Crystal & Space group & Theory & Remark & Total magnetic moment per atom [μB/atom] \\
\hline
ScGa$_5$As & No. 123 & r²SCAN & - & 0.00 \\
Gd$_2$Cr$_2$O$_7$ & No. 88 & r²SCAN+U & - & 1.64 \\
Ba$_2$AgNbO$_6$ & No. 225 & HSE & - & 0.00 \\
Pd$_{13}$As$_2$ & No. 2 & r²SCAN & - & 0.00 \\
NiPdCu$_2$ & No. 123 & GGA-PBEsol & - & 0.00 \\
ZnFe$_2$V$_3$O$_{11}$ & No. 2 & r²SCAN+U & - & 0.00 \\
Cu$_2$AsF & No. 63 & r²SCAN+rVV10 & - & 0.00 \\
MnThO$_3$ & No. 62 & r²SCAN+U & - & 0.00 \\
V$_2$Se$_3$ & No. 12 & r²SCAN+rVV10 & the magnetic order is undecided & 0.00 \\
Zn$_2$Sb$_2$S$_5$ & No. 194 & r²SCAN+rVV10 & - & 0.00 \\
Hf$_3$Nb$_2$Fe$_5$Sb$_5$ & No. 44 & r²SCAN & the magnetic order is undecided & 0.00 \\
filled skutterudite LaFe$_4$Sb$_{12}$ & - & r²SCAN & - & 0.00 \\
Ag2CuSO3F4 & P1 & r²SCAN & the magnetic order is undecided & 0.09 \\
Cu5InTe4 & Pm & r²SCAN+rVV10 & - & 0.00 \\
LiCo$_2$Si & No. 225 & r²SCAN & - & 0.00 \\
K$_4$LiBi$_{11}$Fe$_{12}$O$_{38}$ & No. 216 & r²SCAN+rVV10 & - & 0.00 \\
Li2Ba2B15 & P4/mmm & r²SCAN & - & 0.00 \\
CsRuClO$_6$ & No. 5 & r²SCAN & - & 0.00 \\
Mg$_3$Al$_3$N$_5$ & No. 166 & HSE & - & 0.00 \\
Rb$_4$AgCuTiF$_{12}$ & No. 109 & r²SCAN+U & - & 0.00 \\
MnBr$_2$ & No. 160 & r²SCAN+U+rVV10 & - & 0.00 \\
SrSc$_2$SiO$_6$ & No. 62 & r²SCAN & - & 0.00 \\
ScAlSiO$_5$ & No. 51 & r²SCAN & - & 0.00 \\
Cu$_2$VO$_5$ & No. 63 & r²SCAN & - & 0.00 \\
rock-salt ZrO & No. 225 & r²SCAN+rVV10 & - & 0.00 \\
Fe$_4$VSe$_5$ & No. 11 & r²SCAN+rVV10 & the magnetic order is undecided & 0.00 \\
Ba$_2$Fe$_3$O$_6$(O$_2$) & No. 121 & HSE & - & 0.00 \\
Al2RhO5 & P21/c & r²SCAN & the magnetic order is undecided & 0.12 \\
SrCaSc$_2$O$_5$ & No. 62 & r²SCAN & - & 0.00 \\
YCoGe & Pnma & r²SCAN & - & 0.00 \\
V2Fe4BeSi & R-3m & r²SCAN & - & 0.00 \\
BaMn4As2Te2 & I4/mmm & r²SCAN+rVV10 & - & 0.00 \\